[r2SCAN meta-GGA] a-Ni-Ir-N-Si (29 at.% Ir, 13 at.% N and 5 at.% Si, balance Ni) (remark: a learned potential made the glass): Kubo-Greenwood resistivity at 300 K = 127 μΩ cm
[r2SCAN meta-GGA] amorphous Cu63N16Ti14Ni7 (remark: a learned potential made the glass; the alloy has partly unmixed; some cells are partly ordered): Kubo-Greenwood resistivity at 300 K = 126 μΩ cm
[r2SCAN meta-GGA] TiCu metallic glass (remark: a learned potential made the glass): Kubo-Greenwood resistivity at 300 K = 188 μΩ cm
[r2SCAN meta-GGA] Ni-B-W metallic glass (33 at.% B and 17 at.% W, balance Ni) (remark: a learned potential made the glass): Kubo-Greenwood resistivity at 300 K = 168 μΩ cm